r2SCAN+U+rVV10 run on ordered Na0.5Li0.5CoCl3 (C2/c, monoclinic) finished: magnetic moment per atom = 0.0 μ_B/atom
r²SCAN run on CaGd2Cu2Al7 (R-3m) finished: magnetic moment per atom = 0.0 μ_B/atom
r²SCAN run on V4WIr5 (P4/mmm) finished: magnetic moment per atom = 0.2 μ_B/atom
r²SCAN run on La3RhZn intermetallic (Fmmm, orthorhombic) finished: magnetic moment per atom = 0.0 μ_B/atom